Calculated properties

At the r2SCAN meta-GGA level, Be3HgS4 in P-43m (on the lattice of Be3HgSe4) shows a hole mass (harmonic mean over directions) of 0.493 m_e, a shear modulus (Hill average) of 32.14 GPa, a Young's modulus (Hill average) of 76.72 GPa, an elastic constant C11 of 81.85 GPa and an elastic constant C12 of 21.63 GPa. At the r2SCAN meta-GGA level, Cu1 F1 Se1 Sr1 in P4/nmm (biaxially strained by +1.5% in the (001) plane, cell otherwise fixed) shows an onset of strong absorption (10 per μm) of 2.898 eV, a reflectance at 589 nm of 20.40 %, a refractive index at 589 nm of 2.641, an extinction coefficient at 589 nm of 0.120, a refractive index at 193 nm of 2.746 and an extinction coefficient at 193 nm of 1.711. At the PET-OMat-S (machine-learned potential) level, Cu1 In1 Ni2 in Pmmn (remark: without LO-TO splitting) shows a top optical phonon of 242 cm-1. At the HSE06 hybrid DFT level, manganese aluminum in Pm-3m (biaxially strained by +2.4% in the (001) plane, cell otherwise fixed) shows a computed band gap of 0.0 eV.